Computed values

r2SCAN+D3(BJ) gives CsAgSi2 in No. 131 (remark: doubtful) a one-third of the trace of the high-frequency dielectric tensor of 5.652 and a mean long-wavelength refractive index of 2.377.